[r2SCAN+rVV10] amorphous SiLaOx (Si:La = 90:10) (remark: a learned potential made the glass; the cells have voids): phonon heat capacity Cv(100 K) in the harmonic approximation = 0.240 kJ/(kg K), phonon heat capacity Cv(150 K) in the harmonic approximation = 0.368 kJ/(kg K), phonon heat capacity Cv(200 K) in the harmonic approximation = 0.475 kJ/(kg K), phonon heat capacity Cv(250 K) in the harmonic approximation = 0.564 kJ/(kg K), phonon heat capacity Cv(300 K) in the harmonic approximation = 0.639 kJ/(kg K), phonon heat capacity Cv(400 K) in the harmonic approximation = 0.754 kJ/(kg K)